* molybdenum [Im-3m], V_Mo defect: PBEsol + transition-state theory with r2SCAN vibrations (remark: the same calculation in r2SCAN missed its lab check on diffusion in compounds, but not in pure metals) log10 of the defect's own diffusion coefficient in cm²/s at 300 °C -12.8
* W adatom on the bcc W(110) surface, bulk-terminated surface: PBEsol + transition-state theory with r2SCAN vibrations (remark: the same calculation in r2SCAN missed its lab check) log10 of the defect's own diffusion coefficient in cm²/s at 300 °C (along [001]) -11.4, log10 of the surface mass-transport diffusivity δD in cm³/s at 100 °C (along [001]) -42.0, log10 of the surface mass-transport diffusivity δD in cm³/s at 300 °C (along [001]) -30.9, log10 of the surface mass-transport diffusivity δD in cm³/s at 400 °C (along [001]) -27.8
* Si adatom on YSi(010) (CrB-type, Y-terminated), unreconstructed surface, lowest-energy termination: r2SCAN + transition-state theory with r2SCAN vibrations (remark: this method missed its lab check on pure metals' adatoms; this ideal face wouldn't be stable in equilibrium) log10 of the defect's own diffusion coefficient in cm²/s at 300 °C (along [001]) -15.1
* zirconium monosilicide [Cmcm], Si_Zr-V_Zr pair: PBEsol + transition-state theory with r2SCAN vibrations (remark: the same calculation in r2SCAN missed its lab check on diffusion in compounds; a lower path may exist) log10 of the defect's own diffusion coefficient in cm²/s at 300 °C (along c) -26.2
* single Ca vacancy at the Ca-terminated (111) surface of C15 Al2Ca, lowest-energy displacement pattern found for the top atoms in the termination's own unit cell: r2SCAN + transition-state theory with r2SCAN vibrations (remark: this method missed its lab check on pure metals' adatoms; this form of the face wouldn't be stable in equilibrium) log10 of the defect's own diffusion coefficient in cm²/s at 300 °C -6.6
* Cu adatom on Al-terminated θ-CuAl2(001), unreconstructed surface, lowest-energy termination: PBEsol + transition-state theory with r2SCAN vibrations (remark: the same calculation in r2SCAN missed its lab check on pure metals' adatoms) log10 of the defect's own diffusion coefficient in cm²/s at 300 °C -6.8, log10 of the surface mass-transport diffusivity δD in cm³/s at 100 °C (stoichiometric crystal) -26.4, log10 of the surface mass-transport diffusivity δD in cm³/s at 300 °C (stoichiometric crystal) -20.6, log10 of the surface mass-transport diffusivity δD in cm³/s at 400 °C (stoichiometric crystal) -19.0
* Al vacancy on Al/Cu-terminated D513 Cu2Al3(10-10), unreconstructed surface, lowest-energy termination: r2SCAN + transition-state theory with r2SCAN vibrations (remark: this method missed its lab check on pure metals' adatoms; its lowest form is Cu vacancy plus Cu on Al's site; a lower form of the defect may exist; this ideal face wouldn't be stable in equilibrium) log10 of the defect's own diffusion coefficient in cm²/s at 300 °C (along [010]) -12.7, log10 of the surface mass-transport diffusivity δD in cm³/s at 100 °C (along [010], stoichiometric crystal) -32.4, log10 of the surface mass-transport diffusivity δD in cm³/s at 300 °C (along [010], stoichiometric crystal) -24.4, log10 of the surface mass-transport diffusivity δD in cm³/s at 400 °C (along [010], stoichiometric crystal) -22.2
* zirconium trialuminide [Pm-3m], Al_Zr-V_Zr pair: RPBE + transition-state theory with r2SCAN vibrations (remark: the same calculation in r2SCAN missed its lab check on diffusion in compounds) log10 of the defect's own diffusion coefficient in cm²/s at 300 °C -28.0
* titanium monosilicide [Pnma], V_Si defect: r2SCAN + transition-state theory with r2SCAN vibrations (remark: this method missed its lab check on diffusion in compounds; uses lower magnetic states in which it wasn't relaxed) log10 of the defect's own diffusion coefficient in cm²/s at 300 °C (along b) -9.5
* ZrAl [Cmcm], Zr on Al's site paired with one Al vacancy: PBEsol + transition-state theory with r2SCAN vibrations (remark: the same calculation in r2SCAN missed its lab check on diffusion in compounds; a lower path may exist) log10 of the defect's own diffusion coefficient in cm²/s at 300 °C (along b) -20.0
* the Cu vacancy on fcc Cu(100), ideal cut: RPBE + transition-state theory with r2SCAN vibrations (remark: the same calculation in r2SCAN missed its lab check on pure metals' adatoms) log10 of the defect's own diffusion coefficient in cm²/s at 300 °C -5.4, log10 of the surface mass-transport diffusivity δD in cm³/s at 100 °C -21.4, log10 of the surface mass-transport diffusivity δD in cm³/s at 300 °C -17.3, log10 of the surface mass-transport diffusivity δD in cm³/s at 400 °C -16.1
* Re2Al intermetallic [I4/mmm], Re_Al-V_Al pair: PBEsol + transition-state theory with r2SCAN vibrations (remark: the same calculation in r2SCAN missed its lab check on diffusion in compounds) log10 of the defect's own diffusion coefficient in cm²/s at 300 °C (in the basal plane) -31.2